| crystal | space group | system | method | remark | result |
|---|---|---|---|---|---|
| V<sub>5</sub>Cr<sub>3</sub> | P4/mmm | (110) face, 8.2 Å film | r²SCAN | - | γ<sub>surf</sub> 2.9 J m-2 |
| Ni<sub>7</sub>PdCu<sub>4</sub>Sn<sub>4</sub> | Pmmm | - | r²SCAN+rVV10 | - | enthalpy of formation -0.1 eV per atom |
| Cu<sub>2</sub>HfSe<sub>3</sub> | C2/m | (110) face, 11.2 Å film | HSE06 | - | EA 4.2 eV |
| ordered CdS<sub>0.5</sub>Te<sub>0.5</sub> | I-42d | - | HSE06 | - | density 5.314 g/cm3; mean nearest-neighbour (NN) spacing 2.634 Å; lattice parameter a 6.227 Å; unit cell dimension c 12.40 Å; average bond length from S to its 4 closest atoms 2.571 Å |
| NbMo<sub>2</sub>Al<sub>8</sub> | - | thin film exposing the (100) face, about 14 Å thick (on the ordered crystal's own axes) | PBEsol | - | density of electronic states g(E) within roughly 0.2 eV on either side of the Fermi level 0.430 states/eV per atom |
| Pt3In2 | P63/mmc | Ag substituting for In (site 2 of 3), 1 in 16 | r²SCAN | - | density of electronic states g(E) within roughly 0.4 eV on either side of the Fermi level 0.333 states/eV per atom |
| Ga<sub>6</sub>Al<sub>2</sub>N<sub>3</sub>As<sub>5</sub> | P1 | - | HISS | - | theoretical gap between the highest occupied and lowest unoccupied levels 0.123 eV |
| stibnite (Sb<sub>2</sub>S<sub>3</sub>) | - | Hg dopant on a Sb site (Hg<sub>Sb</sub>) (3-fold site), 1 in 16 | r²SCAN+D3(BJ) | - | lattice parameter a 11.52 Å; lattice parameter b 3.869 Å; unit cell dimension c 11.00 Å; average distance from the dopant site to its 3 nearest neighbors 2.559 Å; per-atom volume change ΔV/V<sub>0</sub> -0.370 % |
| Ru<sub>2</sub>RhAl<sub>3</sub> | P-3m1 | neutral Al vacancy (V<sub>Al</sub>) (next to 2 Rh and 6 Ru), 36-atom cell | r²SCAN | - | average outward breathing displacement of the defect's nearest neighbours -0.061 Å; max. displacement of host atoms 0.079 Å |
| gamma-TiAl | P4/mmm | Fe dopant on an Al site (Fe<sub>Al</sub>), 12.5% Fe | LDA | - | density of electronic states g(E) within roughly 0.4 eV on either side of the Fermi level 0.991 states/eV per atom; net spin magnetisation per cell 0.000 Bohr magnetons; largest local spin magnetic moment μ<sub>spin</sub> 0.001 Bohr magnetons |
| Ta<sub>2</sub>NbMoSe<sub>8</sub> | Imm2 | neutral native Ta interstitial (Ta<sub>i</sub>), 24-atom cell | rVV10 | doubtful: the cells may differ in a second way, such as a distortion that only some of them made, so their differences needn't come from the stated change | density of electronic states g(E) within roughly 0.4 eV on either side of the Fermi level 0.475 states/eV per atom |
| IrNi<sub>4</sub> | I4/m | (101) face, 9.0 Å film | PBEsol | - | γ<sub>surf</sub> 2.8 J m-2 |
| SnPtS<sub>2</sub>Se<sub>2</sub> | - | neutral antisite S on the Se sublattice (S<sub>Se</sub>) (next to 1 Pt and 2 Sn) in a sheet, 36-atom cell | PBEsol | doubtful | EA 4.6 eV |
| CaIr2GaSi | P4/nmm | (100) surface, 8.2 Å film | PBEsol | - | work function 4.2 eV |
| ordered Mg<sub>0.2</sub>Hg<sub>0.8</sub>Se | I-4m2 | - | PBEsol | - | lowest zone-centre optic mode frequency (negative when imaginary) 19.54 1/cm |
| Y<sub>3</sub>Rh<sub>8</sub>Ga | Cm | neutral Y vacancy (V<sub>Y</sub>) (next to 3 Ga, 12 Rh and 1 Y), 36-atom cell | PBEsol | - | density of electronic states g(E) within roughly 0.4 eV on either side of the Fermi level 0.871 states/eV per atom |